Calculated properties

Compound  Symmetry  Case  Theory  Remark  Change in formation energy at a hydrostatic volume change of -1.5% (charge -1, Fermi level at the valence band top) [meV]  Change in formation energy at a hydrostatic volume change of +1.5% (charge -1, Fermi level at the valence band top) [meV]  Change in formation energy at -2% biaxial strain in the (001) plane (charge -1, Fermi level at the valence band top) [meV]  Change in formation energy at -1% strain under uniaxial stress along [100] in the most favourable orientation (charge -1, Fermi level at the valence band top) [meV]  Change in formation energy at +1% strain under uniaxial stress along [100] in the most favourable orientation (charge -1, Fermi level at the valence band top) [meV]
4H-SiC  #186  nearest-neighbor F(C)–V(Si) pair, charge-state-specific ground-state geometry  HSE06  not checked against measurements  85  -103  25  -45  -88